Simulation summary

RPBE on rescaled r2SCAN geometries gives an extra H atom in amorphous Ta75Si25 (in one cell, at the most stable site, with nearby atoms Ta 1.96, Ta 1.96, Ta 2.03, Ta 2.04 Å away, without zero-point energy) (remark: the same calculation in r2SCAN missed its lab check on diffusion barriers; a learned potential made the glass) a dissolution energy per atom from gaseous H2 at the most stable site of -0.27 eV.